crystal, space group, functional, remark, result
HgSb2S4, "C2/m, no. 12", r2SCAN+rVV10, without LO-TO splitting, highest Γ-point phonon frequency 352 cm^-1
ScTeI, "F-43m, no. 216", r2SCAN+D4, -, electron effective mass 0.76 m_0
Li2RuONCl5, Pmn21, r2SCAN, -, volume per atom 19 Å³ per atom
TlYP2Se6, "P2_1, no. 4", r2SCAN+rVV10, -, volume per atom 26 Å³ per atom